Calculated properties

When monoclinic Rb3YPu2Se6 (space group C2/m) is calculated with r2SCAN+rVV10, the magnetic moment is 0.00 μB per atom. When MnIrTe4 (space group P2/m) is calculated with r2SCAN+rVV10, the magnetic moment is 0.00 μB per atom. We ran r2SCAN+rVV10 on hexagonal Rb6OsP4 (space group P63mc) and found that its magnetic moment is 0.00 μB per atom. When tetragonal V2RhGa (space group P4/mmm) is calculated with r2SCAN, the magnetic moment is 0.00 μB per atom. When monoclinic BaGeN (space group C2/m) is calculated with r2SCAN, the magnetic moment is 0.00 μB per atom. We ran r2SCAN on monoclinic Li5TcO5 (space group C2/m) and found that its magnetic moment is 0.00 μB per atom. When cubic RbKMnF6 (space group F-43m) is calculated with r2SCAN+U, the magnetic moment is 0.33 μB per atom. We ran r2SCAN+rVV10 on monoclinic Na3MnNp2Se6 (space group C2/m) and found that its magnetic moment is 1.00 μB per atom. When CaEuAuBi (space group F-43m) is calculated with r2SCAN+rVV10, the magnetic moment is 1.75 μB per atom. When rhombohedral K2MgMnCl6 (space group R-3m) is calculated with r2SCAN+U+rVV10, the magnetic moment is 0.00 μB per atom. When orthorhombic V5Ga (space group Cmmm) is calculated with r2SCAN, the magnetic moment is 0.00 μB per atom. When FePd2Ag (space group P4/mmm) is calculated with r2SCAN, the magnetic moment is 0.97 μB per atom. When monoclinic C8H14Cu2N6O5 (space group C2/c) is calculated with r2SCAN+rVV10, the magnetic moment is 0.00 μB per atom. When LaV2Ge2 (space group I4/mmm) is calculated with r2SCAN, the magnetic moment is 0.00 μB per atom. We ran r2SCAN on cubic FeRh2Cu (space group Fm-3m) and found that its magnetic moment is 0.00 μB per atom. We ran r2SCAN+U on monoclinic Ca2GaMoO6 (space group P21/c) and found that its magnetic moment is 0.10 μB per atom. When rhombohedral Na3Ag3NiF8 (space group R-3m) is calculated with r2SCAN+U, the magnetic moment is 0.13 μB per atom. When monoclinic Li2FeP2O7 (space group P21) is calculated with r2SCAN+U, the magnetic moment is 0.00 μB per atom. We ran r2SCAN on monoclinic Ba2Ca3Ga2 (space group C2/m) and found that its magnetic moment is 0.00 μB per atom. We ran r2SCAN+U on rhombohedral MnSnO3 (manganese metastannate) (space group R-3c) and found that its magnetic moment is 0.00 μB per atom. We ran r2SCAN on KSrPuO4 (space group Cm) and found that its magnetic moment is 0.00 μB per atom. We ran r2SCAN on monoclinic ScZrCo (space group Cm) and found that its magnetic moment is 0.00 μB per atom. When orthorhombic TlFe3F9 (space group Amm2) is calculated with r2SCAN+U, the magnetic moment is 0.00 μB per atom. When hexagonal Ag3F4 (space group P63/m) is calculated with r2SCAN, the magnetic moment is 0.14 μB per atom.